{"formula": "Ti3Bi2 intermetallic", "sg": "R-3m", "xc": "r2SCAN", "mean atoms-in-molecules (AIM) charge on Ti [e]": 0.70, "mean atoms-in-molecules (AIM) charge on Bi [e]": -1.05}